Within r2SCAN on r2SCAN+rVV10 geometries, an F atom (bonded to Si of the surface; one of 3 alike) of reacted ClF3 (split into Cl (on Si) and 3 × F (on Si)) on Si(100)-(2×1) with every dimer capped by one NH2 and one H, the NH2 groups aligned on one side of the row (adsorbate coverage of 0.85 per nm²) (remark: other products may be lower) is found to have a Bader charge of F (ground state) of -0.87 e, a Bader charge of F (with the core hole, counting its charge) of -0.08 e, an adsorbate's gain of Bader electrons with the core hole (which overstates the charge transfer) of 0.19 and a range of the initial-state F 1s shifts over the like atoms (highest less lowest) of 0.50 eV.
Within DFT (r2SCAN), the F_i-C_Ge associate in diamond-cubic germanium (at the measured lattice, charge +1, atom: F with 2 Ge at 1.88 to 1.94 Å, part of the defect) is found to have a Bader charge of F (ground state) of -0.76 e.
An F atom (bonded to Si of the surface) of reacted MoF6 (split into CH3F5Mo (with CH3 from the slab, with no bond to the surface) and F (on Si)) on amorphous SiO2 with 2.1 OSiMe3 and 2.1 OH per nm² (adsorbate coverage of 0.69 per nm²) was studied in r2SCAN on r2SCAN+rVV10 geometries (remark: one small patch, and a learned potential made the glass; the surface is metastable, as it has a lower form; other products may be lower), where its Bader charge of F (ground state) equals -0.85 e, its Bader charge of F (with the core hole, counting its charge) equals -0.05 e and its adsorbate's gain of Bader electrons with the core hole (which overstates the charge transfer) equals 0.24.
An F atom (in F5W; bonded to W, and to Zr of the surface; F-W 2.08 Å, F-surface Zr 2.14 Å) of reacted WF6 (split into F5W (on O and Zr) and F (on Zr)) on clean (-111) face of ZrO2 in the monoclinic phase (adsorbate coverage of 0.75 per nm²) was studied in r2SCAN on r2SCAN+rVV10 geometries (remark: other products may be lower), where its Bader charge of F (ground state) equals -0.70 e, its Bader charge of F (with the core hole, counting its charge) equals 0.00 e and its adsorbate's gain of Bader electrons with the core hole (which overstates the charge transfer) equals 0.24.
Within r2SCAN on r2SCAN+rVV10 geometries, an F atom (in F4Mo; bonded to Mo, and to Si of the surface) of reacted MoF6 (split into F4Mo (on Co and Si) and 2 × F (on Si)) on clean Si-Co-Si trilayer-terminated CoSi2(111) (adsorbate coverage of 0.91 per nm²) (remark: other products may be lower) is found to have a Bader charge of F (ground state) of -0.83 e, a Bader charge of F (with the core hole, counting its charge) of -0.10 e and an adsorbate's gain of Bader electrons with the core hole (which overstates the charge transfer) of 0.51.
Within r2SCAN on r2SCAN+rVV10 geometries, an F atom (bonded to Ti; one of 3 alike) of intact adsorbed TiF4 on non-crystalline Al2O3 carrying 7.2 OH per nm² of surface (adsorbate coverage of 0.90 per nm²) (remark: one small patch, and a learned potential made the glass; the surface is metastable, as it has a lower form; partly dissociated, with a bond stretched by over 18%; a bond of the surface opens) is found to have a Bader charge of F (ground state) of -0.64 e, a Bader charge of F (with the core hole, counting its charge) of 0.03 e, an adsorbate's gain of Bader electrons with the core hole (which overstates the charge transfer) of 0.19 and a range of the initial-state F 1s shifts over the like atoms (highest less lowest) of 0.30 eV.
Within r2SCAN on r2SCAN+rVV10 geometries, an F atom (in F3Si; bonded to Si; one of 3 alike) of reacted SiF4 (split into F3Si (on O) and F (on Mo)) on Mo(110) slab with a p(2×1) array of O adatoms in threefold-coordinated hollows (½ monolayer) (adsorbate coverage of 0.89 per nm²) (remark: other products may be lower) is found to have a Bader charge of F (ground state) of -0.82 e, a Bader charge of F (with the core hole, counting its charge) of -0.02 e, an adsorbate's gain of Bader electrons with the core hole (which overstates the charge transfer) of 0.25 and a range of the initial-state F 1s shifts over the like atoms (highest less lowest) of 0.08 eV.
Interstitial fluorine diffusion in platinum dialuminide (Fm-3m, No. 225) (rate-limiting transition state for 3D diffusion, F adjacent to 3 Al) was studied in DFT (r2SCAN), where its Bader charge of F equals -0.95 e and its Bader volume of F equals 10.3 Å³.
Within r2SCAN on r2SCAN+rVV10 geometries, an F atom (in FS; bonded to S) of reacted SF4 (split into FS (on Ru), F (on Al) and 2 × F (on Al and Ru)) on bare RuAl(110) (coverage 1.00 per nm²) (remark: other products may be lower) is found to have a Bader charge of F (ground state) of -0.63 e, a Bader charge of F (with the core hole, counting its charge) of 0.00 e and an adsorbate's gain of Bader electrons with the core hole (which overstates the charge transfer) of 0.86.
The F_i-F_O associate in bixbyite indium sesquioxide (charge 0, atom: F with 3 In at 2.11 to 2.27 Å, 1 F at 2.38 Å and 2 O at 2.63 to 2.70 Å, part of the defect) was studied in DFT (r2SCAN), where its Bader charge of F (ground state) equals -0.79 e.
Within r2SCAN on r2SCAN+rVV10 geometries, an F atom (bonded to Al of the surface; accepting an H bond from F, accepting 2 H bonds from N) of reacted F2 (split into HF (with H from the slab, with no bond to the surface) and F (on Al)) on AlN(0001), with NH2 on three in four of the top Al atoms and NH3 on the rest (coverage 1.00 per nm²) (remark: the slab has an unscreened polarization field; other products may be lower) is found to have a Bader charge of F (ground state) of -0.88 e, a Bader charge of F (with the core hole, counting its charge) of -0.06 e and an adsorbate's gain of Bader electrons with the core hole (which overstates the charge transfer) of 0.15.
An F atom (in ClF2; bonded to Cl, and to In of the surface) of reacted ClF3 (split into ClF2 (on In and O) and F (on Zn)) on InGaZnO4 (amorphous, bare surface) (adsorbate coverage of 0.86 per nm²) was studied in r2SCAN on r2SCAN+rVV10 geometries (remark: one small patch, and a learned potential made the glass; other products may be lower; less sure, as electrons probably drifted into a level that the hole pulls down), where its Bader charge of F (with the core hole, counting its charge) equals 0.01 e and its adsorbate's gain of Bader electrons with the core hole (which overstates the charge transfer) equals 0.28.
Within r2SCAN on r2SCAN+rVV10 geometries, an F atom (in F5Mo; bonded to Mo; 2.1 Å above the adsorbate-free surface's top heavy atom; one of 4 alike) of reacted MoF6 (split into F5H2MoN (with NH2 from the slab, with no bond to the surface) and F (on Si)) on β-Si3N4(0001) slab terminated by 6.0 NH2 and 6.0 NH per square nanometer of surface (adsorbate coverage of 0.67 per nm²) (remark: other products may be lower; less sure, as electrons probably drifted into a level that the hole pulls down) is found to have a Bader charge of F (with the core hole, counting its charge) of 0.04 e and an adsorbate's gain of Bader electrons with the core hole (which overstates the charge transfer) of 0.32.
The O_i-F_C associate in 4H-silicon carbide (4H polytype, charge +1, on the C site with 4 Si at 1.89 Å, atom: F with 2 Si at 1.74 to 1.76 Å and 1 O at 2.07 Å, part of the defect) was studied in DFT (r2SCAN), where its Bader charge of F (ground state) equals -0.95 e.
An F atom (in F5Mo; bonded to Mo; one of 2 alike) of the adsorbed product of the step MoF6 → MoF5* + F* on clean (-111) face of HfO2 in the monoclinic phase (adsorbate coverage of 0.76 per nm²) was studied in r2SCAN on r2SCAN+rVV10 geometries (remark: the product may have lower forms), where its Bader charge of F (ground state) equals -0.55 e, its Bader charge of F (with the core hole, counting its charge) equals 0.06 e, its adsorbate's gain of Bader electrons with the core hole (which overstates the charge transfer) equals 0.37 and its range of the initial-state F 1s shifts over the like atoms (highest less lowest) equals 0.15 eV.
A surface F atom (bonded to 2 Ga; 0.2 Å below the surface's top heavy atom; one of 4 alike) of fluorinated β-Ga2O3(010), with 2.9 terminal F and 8.7 bridging F per nm² was studied in r2SCAN on r2SCAN+rVV10 geometries (remark: the surface is metastable, as it has a lower form), where its Bader charge of F (ground state) equals -0.72 e and its Bader charge of F (with the core hole, counting its charge) equals 0.00 e.